Q: What does DFT-LDA give for the (110) face of TiCo in Pm-3m (10.4 Å thin film) (remark: doubtful)?
A: The net magnetization is 0.00 μB/atom.

Q: What does DFT-LDA give for Be6MnFeCo2Zn6 in I-42m?
A: The net magnetization is 0.21 μB/atom.

Q: What does DFT (PBEsol) give for the (110) surface of Fe3Sn in Fm-3m (4.2 Å film)?
A: The net magnetization is 1.77 μB/atom.

Task: estimate the LDA+U result for the (100) surface of VNbO4 in I-4m2 (5.8 Å film).
Answer: net magnetization 0.28 μB/atom

Task: estimate the DFT (PBEsol) result for a slab cut parallel to the (110) plane of Au₅Ag (approx. thickness: 8 Å, orientation: {210} (parent cubic basis), substitution: Ni for outermost Au).
Answer: net magnetization 0.08 μB/atom

Q: What does DFT (PBE) give for the (11-20) face of CoAg in P-6m2 (8.1 Å thin film)?
A: The net magnetization is 0.88 μB/atom.

Q: What does DFT (PBEsol) give for the (10-10) face of CoNi₂O₃ in P-3m1 (5.0 Å thin film)?
A: The net magnetization is 0.48 μB/atom.

Q: What does DFT (PBE) give for the (001) surface of rutile CrO2 in P42/mnm (7.2 Å film)?
A: The net magnetization is 0.67 μB/atom.